| Compound | Space group | Method | Remark | Highest zone-center phonon [cm-1] |
|---|---|---|---|---|
| CsRb2LuI6 | R3 | SOGGA | without LO-TO splitting | 128 |